- rhodium silicide (Pnma, #62), Pdᵢ diffusion, cell setting with b < a < c: DFT-r2SCAN (remark: not checked against measurements) migration barrier (along [010]) 0.61 eV, migration barrier (in all three dimensions) 1.77 eV, solution energy at the highest saddle (against bulk Pd) 3.50 eV, energy of the true interstitial above the lowest form, where it takes a host atom's site 0.19 eV, migration barrier as a true interstitial, never resting on a host atom's site 1.54 eV
- TaC (Fm-3m), Sc migration by the vacancy mechanism, on Ta's site, paired with a vacancy of Ta: RPBE on r2SCAN geometries (remark: not checked against measurements; a saddle isn't fully relaxed; activation energies built on it missed their lab check) migration barrier (in all three dimensions) 5.42 eV, top of the highest hop in which the guest moves (above the lowest guest-vacancy pair) 4.55 eV
- diffusion of the interstitial B along the Σ5 (310)[001] symmetric tilt grain boundary in L12 Al3Sc: DFT-r2SCAN (remark: not checked against measurements) migration barrier (along [001]) 0.91 eV, migration barrier (along [1-30]) 1.70 eV, migration barrier in the easiest direction minus the bulk's -0.82 eV, migration barrier in the easiest direction minus the bulk's, plus the segregation energy -1.87 eV
- molybdenum monocarbide (P6̄m2, #187), Znᵢ diffusion: optB86b-vdW on r2SCAN geometries (remark: not checked against measurements) migration barrier (within the (001) plane) 1.93 eV, upper bound on the migration barrier (in all three dimensions) 4.82 eV, solution energy at the highest saddle (against bulk Zn) 8.57 eV